Q: What does HSE06 give for a (11-20)-oriented surface of trigonal SrCaCu₂P₂ [#164] (6.0 Å film)?
A: The computed smallest direct gap is 1.122 eV.

Task: estimate the r2SCAN+rVV10 result for trigonal Ba₂CdZnO₂S₂ [#156].
Answer: computed smallest direct gap 2.588 eV

Q: What does HSE06 give for a (11-20)-oriented surface of trigonal CsSrBiBr₆ [#149] (11.5 Å film)?
A: The computed smallest direct gap is 3.743 eV.

Task: estimate the r2SCAN+rVV10+SOC result for a (010)-oriented surface of orthorhombic MgCdHgS₃ [#44] (10.3 Å film).
Answer: computed smallest direct gap 1.762 eV

Task: estimate the SCAN+rVV10 result for a two-dimensional crystal of monoclinic WMoS₂Te₂ [#10] (2 layers).
Answer: computed smallest direct gap 1.404 eV

Q: What does HSE06 give for a (110)-oriented surface of tetragonal Al₂CO [#122] (4.7 Å film)?
A: The computed smallest direct gap is 1.707 eV.

Q: What does HSE12s give for a two-dimensional crystal of trigonal Hf₂SnS₆ [#162] (1 layer)?
A: The computed smallest direct gap is 2.188 eV.

Q: What does TASK give for a (10-10)-oriented surface of hexagonal K₂HfH₆ [#189] (10.9 Å film) (remark: doubtful: the result may have an error that comes from the set-up or the analysis)?
A: The computed smallest direct gap is 3.891 eV.

Q: What does PBE0@PBE give for the (010) surface of Ca2ZrSnS6 [P21/c] (3.5 Å film)?
A: The computed smallest direct gap is 2.830 eV.

Task: estimate the HSE06 result for the (11-20) surface of SrCaCu2As2 [P-3m1] (8.3 Å film).
Answer: computed smallest direct gap 1.108 eV

Q: What does HSE06+D3 give for trigonal GaTeSiAs [#156]?
A: The computed smallest direct gap is 1.023 eV.

Q: What does WC give for orthorhombic K₃F₂Br [#71]?
A: The computed smallest direct gap is 4.754 eV.

Task: estimate the r2SCAN+D4 result for a sheet of orthorhombic SiAs2 [Pbam] (3 layers).
Answer: computed smallest direct gap 1.475 eV

Q: What does HLE17 give for monoclinic RbHS [#11]?
A: The computed smallest direct gap is 4.484 eV.

Q: What does HSE06 give for a (11-20)-oriented surface of trigonal MgZn₃Se₃Te [#156] (4.1 Å film)?
A: The computed smallest direct gap is 3.685 eV.

Q: What does PBEsol give for a (11-20) surface slab of BaAlSnH (about 11 Å thick (on the ordered crystal's own axes), with Cl for the outermost H)?
A: The computed smallest direct gap is 0.549 eV.